DFT results

Q: What does harmonic transition-state theory on r2SCAN+rVV10//rev-vdW-DF2 give for the reaction RuOF4* → RuF4* + O* on Ru(0001) precovered with 15.7 Zn per nm² (1.02 nm² cell) (remark: the same calculation in rev-vdW-DF2 missed its lab check on clean surfaces' barriers; an adsorbed state may be short-lived; the barrier may be far too high, as the path may not begin at the reactant's lowest pose; may be too fast, as any rise to the separated fragments isn't counted)?
A: The log10 of the forward rate constant in s⁻¹ (200 °C) is 8.5, the log10 of the forward rate constant in s⁻¹ (300 °C) is 9.0 and the log10 of the forward rate constant in s⁻¹ (400 °C) is 9.4.

Task: estimate the r2SCAN result for N on O's site in rhombohedral LaAlO3 [R-3c] (net spin 0 μB at charge +3 and 1 μB at charge +2, in a metastable form at charge +3) (remark: one charge is never the lowest (negative U); one charge would lose its carrier to a band; one vibration describes it poorly; from an extrapolated curve; such values missed their lab check).
Answer: Huang Rhys factor (charge +3, from the geometry of charge +2) 13 and Huang Rhys factor (charge +2, from the geometry of charge +3) 130

Task: estimate the r2SCAN+rVV10//rev-vdW-DF2 result for the reaction Co(iPr-dad)2* → Co(iPr-dad)* + iPr-dad* on Si-terminated CoSi2(111) precovered with 2.0 N(CH3)2 per nm² (1.49 nm² cell, iPr-dad: 1,4-diisopropyl-1,4-diazabutadiene) (remark: the same calculation in rev-vdW-DF2 missed its lab check on clean surfaces' barriers; the barrier may be too high, as the path starts above the reactants' lowest state; DFT didn't follow the whole path; it binds differently on the clean surface).
Answer: energy of the transition state less that on the clean surface, both relative to the gas 1.61 eV

Task: estimate the optB86b-vdW result for the ZrS2 monolayer supported on a polar α-In2Se3-like Ga2Se3 monolayer (1×1-on-1×1 interface, polar layer strained to the common lattice, its dipole toward ZrS2 relative to its dipole pointing away) (remark: not checked against measurements; rough, as the gap is nearly or fully closed; sensitive to the choice of valence shells).
Answer: change in energy -1.19 meV/Å²

Q: What does ωB97M-V/SMD//B3LYP-D4 give for the aqueous cleavage of the Si-N bond of SiF2-NH in the ring SiF2NH(SiH2NH) (a cluster model of silicon nitride) by HF (3 further explicit waters, etchant at 1 mol/L, associative path) (remark: this method missed its lab check)?
A: The Gibbs energy of the reactant complex relative to the separated reactants (25 °C) is 31.2 kJ/mol, the Gibbs energy of the first transition state relative to the separated reactants (Si-F forms and H transfer, 25 °C) is 32.4 kJ/mol, the Gibbs energy of the first intermediate relative to the separated reactants (adduct, 25 °C) is 18.6 kJ/mol, the Gibbs energy of the second intermediate relative to the separated reactants (adduct, 25 °C) is -75.2 kJ/mol and the Gibbs energy of the product complex relative to the separated reactants (25 °C) is -138.4 kJ/mol.

Q: What does HISS give for C on O's site with added H near the interface of amorphous HfO2 on amorphous InGaZnO4 (3.7 Å into the amorphous InGaZnO4 from interface 2) (remark: one site in one model; one charge is only metastable; the passivant doesn't stay bonded at the defect; includes a wider rearrangement of the stack; its depth differs with its charge; the same calculation in HSE06 missed its lab check)?
A: The transition level above valence band of amorphous InGaZnO4 (+5/+4) is 6.64 eV.

Task: estimate the rev-vdW-DF2//r2SCAN+rVV10 result for the ligand transfer F* + SiCl2(CH3)2 → Cl* + SiFCl(CH3)2, which hands Cl to a top Ga atom (originally bonded to 6 F) on GaF3(01-12) surface at a six-coordinate site (2.01 nm² surface cell) (remark: r2SCAN+rVV10 missed its lab check on barriers; a barrierless path may exist; a lower path may exist; the barrier may be largely the molecule's release from another site; the saddle may be that of another motion).
Answer: activation barrier (from the adsorbed state) 0.80 eV, transition-state energy (relative to the separated reactants) -0.10 eV, reverse barrier (from the adsorbed products) 1.56 eV and overall barrier (largest rise from any state to a later one, desorption included) 1.00 eV

Task: estimate the r2SCAN with semicore states result for an O atom (bonded to 3 Ga at 1.87 to 1.94 Å) in amorphous Ga-Zn oxide (Ga:Zn = 2:1) (defect-free, quenched sample 6) (remark: such values missed their lab check; a learned potential made the glass).
Answer: quadrupole coupling C_Q of ¹⁷O 6.24 MHz